{"formula": "CdSn7O8", "sg": "P4mm", "case": "Li substituting for Sn (site 1 of 7), 1 in 14", "xc": "HSE06+D3(BJ)", "electronic density of states near the Fermi level (within about 0.4 eV) [states/eV per atom]": 0.110}
{"formula": "CaPb₂Te₃", "sg": "No. 164", "case": "neutral point defect Heᵢ, pure-element reservoirs, 24-atom supercell", "xc": "MACE-MPA-0 (machine-learned potential)", "E_f [eV]": 0.48}
{"formula": "In₃Te₄", "sg": "No. 166", "case": "point defect Sn_In (site 1 of 2), 1/12 substitution", "xc": "vdW-DF-C09", "remark": "doubtful: it includes the strain energy of another functional's geometry", "substitutional energy [eV]": 0.06}
{"formula": "YInSe₃(112̄0) surface", "sg": "No. 161", "case": "film thickness 10.6 Å", "xc": "HSE", "calculated minimum direct energy gap [eV]": 2.053}